{"compound": "ordered Sc2As0.5Sb0.5Bi", "space_group": "P2/m, monoclinic", "system": "Sb-site Te (TeSb), 1 of 4 replaced", "method": "BEEF-vdW", "remark": "doubtful: it includes the strain energy of another functional's geometry", "substitution energy [eV]": -0.57}
{"compound": "Cd5ZnSe3Te3", "space_group": "P3m1, trigonal", "system": "Te-site Sb (SbTe) (site 2 of 3), 1 of 9 replaced", "method": "r²SCAN", "substitution energy [eV]": 1.80}
{"compound": "zincblende MgSe", "system": "Mg-site Te (TeMg), 1 of 27 replaced", "method": "AM05", "remark": "doubtful: it includes the strain energy of another functional's geometry", "substitution energy [eV]": 3.73}
{"compound": "In5GaP3As3", "space_group": "Pm, monoclinic", "system": "In-site Al (AlIn) (site 2 of 5), 1 of 10 replaced", "method": "GGA-PBEsol", "substitution energy [eV]": -0.63}
{"compound": "MgTiPdIn", "space_group": "P4mm", "system": "Ge substituting for In, 1 in 8", "method": "HSE", "substitution energy [eV]": -0.04}
{"compound": "SrMgPdGe2", "space_group": "I-4m2, tetragonal", "system": "Pd-site Ag (AgPd), 1 of 5 replaced", "method": "GGA-PBEsol", "substitution energy [eV]": 0.64}
{"compound": "full-Heusler Co2FeAl", "system": "Co-site Ti (TiCo), 1 of 16 replaced", "method": "DFT-LDA", "remark": "doubtful: it includes the strain energy of another functional's geometry", "substitution energy [eV]": 0.53}
{"compound": "Mg2Cu3Zn", "space_group": "P63/mmc", "system": "Au substituting for Zn, 1 in 6", "method": "PET-OMat-S (machine-learned potential)", "substitution energy [eV]": -0.17}
{"compound": "Pd5Se4", "space_group": "P2_1/c, monoclinic", "system": "Se-site P (PSe) (site 1 of 2), 1 of 16 replaced", "method": "PET-MAD-S 1.6 (machine-learned potential)", "substitution energy [eV]": 0.18}
{"compound": "TiVFeCo", "space_group": "F-43m", "system": "Sc substituting for Ti, 1 in 8", "method": "r²SCAN", "remark": "doubtful", "substitution energy [eV]": 0.57}
{"compound": "Au3In4Bi3", "space_group": "P3m1, trigonal", "system": "Au-site Zn (ZnAu) (next to 3 Au and 4 In), 1 of 9 replaced", "method": "HSE", "substitution energy [eV]": 0.17}
{"compound": "InAu2Bi", "space_group": "Pmmn", "system": "Cd substituting for In, 1 in 8", "method": "r²SCAN", "substitution energy [eV]": 0.24}
{"compound": "ScHfTi2Sb2", "space_group": "I4mm", "system": "Ta substituting for Ti, 1 in 10", "method": "HSE", "remark": "doubtful: it includes the strain energy of another functional's geometry", "substitution energy [eV]": 0.31}
{"compound": "La2Cu4Ga3Sn", "space_group": "C222", "system": "Zn substituting for Ga (5-fold site), 1 in 9", "method": "GGA-PBEsol", "substitution energy [eV]": 0.74}
{"compound": "BaSi4O9", "space_group": "P-6c2", "system": "Se substituting for O (3-fold site), 1 in 18", "method": "r²SCAN", "remark": "doubtful", "substitution energy [eV]": 5.02}
{"compound": "KRhTe2", "space_group": "R-3m", "system": "Pt substituting for Rh, 1 in 7", "method": "r2SCAN+rVV10", "substitution energy [eV]": 0.77}
{"compound": "Zr3PdCu2Al3", "space_group": "P-62m, hexagonal", "system": "Cu-site Au (AuCu), 1 of 12 replaced", "method": "optPBE-vdW", "remark": "doubtful: it includes the strain energy of another functional's geometry", "substitution energy [eV]": -0.62}
{"compound": "Sr2Ir3Rh", "space_group": "R-3m, rhombohedral", "system": "Sr-site Na (NaSr), 1 of 8 replaced", "method": "TM", "remark": "doubtful: it includes the strain energy of another functional's geometry", "substitution energy [eV]": 1.41}
{"compound": "Co6BGe2", "space_group": "P-62m", "system": "Zn substituting for Ge, 1 in 6", "method": "PET-OMat-S (machine-learned potential)", "substitution energy [eV]": 0.57}
{"compound": "PdSi2P3", "space_group": "Imm2", "system": "C substituting for P (next to 2 Pd and 2 Si), 1 in 15", "method": "PET-OMat-S (machine-learned potential)", "substitution energy [eV]": 1.70}
{"compound": "Ga7P2As2Sb3", "space_group": "Cm, monoclinic", "system": "Sb-site Se (SeSb) (site 1 of 3), 1 of 9 replaced", "method": "DFT-LDA", "remark": "doubtful: it includes the strain energy of another functional's geometry", "substitution energy [eV]": -0.45}
{"compound": "Ta2WMo2Si3", "space_group": "C2/c, monoclinic", "system": "Ta-site Pb (PbTa), 1 of 8 replaced", "method": "TM", "remark": "doubtful: it includes the strain energy of another functional's geometry", "substitution energy [eV]": 4.65}
{"compound": "In2NP", "space_group": "Cm, monoclinic", "system": "P-site O (OP) (site 3 of 3), 1 of 9 replaced", "method": "r2SCAN+D3(BJ)-ATM", "substitution energy [eV]": -1.99}
{"compound": "MnCo2Ge", "space_group": "Fm-3m", "system": "Sb substituting for Mn, 1 in 8", "method": "BEEF-vdW", "remark": "doubtful: it includes the strain energy of another functional's geometry", "substitution energy [eV]": 2.17}
{"compound": "ZrTi2NiSi4", "space_group": "Pm, monoclinic", "system": "Zr-site vanadium, 1 of 4 replaced", "method": "GGA-PBEsol", "substitution energy [eV]": 1.10}
{"compound": "ordered Mg0.125Cd0.5Hg0.375S", "space_group": "P3m1, trigonal", "system": "Hg-site Zn (ZnHg) (site 3 of 3), 1 of 9 replaced", "method": "SevenNet-l3i5 (machine-learned potential)", "substitution energy [eV]": -1.29}
{"compound": "ordered In0.2Al0.8P0.6Sb0.4", "space_group": "R3m, rhombohedral", "system": "In-site Cd (CdIn), 1 of 4 replaced", "method": "r2SCAN+SOC", "substitution energy [eV]": 0.53}
{"compound": "Y6PtIn2", "space_group": "P-62m", "system": "Al substituting for In, 1 in 6", "method": "HSE", "substitution energy [eV]": 0.47}
{"compound": "WSSe", "space_group": "P-6m2, hexagonal", "system": "S-site I (IS), 1 of 8 replaced", "method": "MACE-MPA-0+D3(BJ) (machine-learned potential)", "substitution energy [eV]": 1.44}
{"compound": "WC-type NbN", "space_group": "P-6m2, hexagonal", "system": "Nb-site Lu (LuNb), 1 of 18 replaced", "method": "r²SCAN", "substitution energy [eV]": 0.73}
{"compound": "ordered In0.2Al0.8P", "space_group": "Cm, monoclinic", "system": "In-site Si (SiIn), 1 of 5 replaced", "method": "DFT-LDA", "remark": "doubtful: it includes the strain energy of another functional's geometry", "substitution energy [eV]": 0.81}
{"compound": "cubic HfV2O7", "space_group": "Pa-3, cubic", "system": "vanadium-site Zr (Zr_{V}), 1 of 8 replaced", "method": "r2SCAN+rVV10", "substitution energy [eV]": 0.99}